Computed values

LAK on r2SCAN geometries run on am-InGaZnO4, O atom (bonded to 2 In and 1 Ga; 3.33 Å from the defect) at interstitial H (charge -1; as a hydroxyl; nearest metals Ga at 2.5 Å, Zn at 2.7 Å, In at 3.0 Å, In at 3.2 Å and Zn at 3.6 Å) (remark: such values missed their lab check; a learned potential made the glass; metals trap two of the electrons, and in HSE06 such forms are almost never as stable as charge +1; includes a lasting rearrangement of the glass) finished: C_Q(¹⁷O) = 5.16 MHz